| Crystal | Case | Theory | Remark | Quadrupole coupling C_Q of ¹⁷O [MHz] |
|---|---|---|---|---|
| low-density amorphous InGaZnO₄ (5.53 g/cm³) | O atom (bonded to 2 Ga at 1.79 to 1.80 Å), defect-free, quenched sample 3 | r²SCAN with semicore states | such values missed their lab check; a learned potential made the glass | -6.29 |